An O atom (of a hydroxyl; neighbours Zn at 1.96 Å (which has 4 O), Zn at 2.10 Å (4 O), Zn at 2.20 Å (5 O); H at 0.966 Å; 0.97 Å from the defect) at interstitial H (charge -1; as a hydroxyl; nearest metals Zn at 2.5 Å, Zn at 2.5 Å, Zn at 2.7 Å, Zn at 3.2 Å and Zn at 3.6 Å) in a-InGaZnO<sub>4</sub> at a low density of 5.53 g/cm³ was studied in HSE06 on r²SCAN geometries (remark: such values missed their lab check; a learned potential made the glass; it may ionize in a larger cell; metals trap two of the electrons, and in HSE06 such forms are almost never as stable as charge +1; includes a lasting rearrangement of the glass), where its quadrupole coupling C_Q of ¹⁷O equals -6.82 MHz and its field-gradient asymmetry η equals 0.09.